Formula & Symmetry & Method & Magnetic moment [Bohr magnetons per atom] \\
\hline
AlVHf$_2$ & P4/mmm & DFT (LDA) & 0.11 \\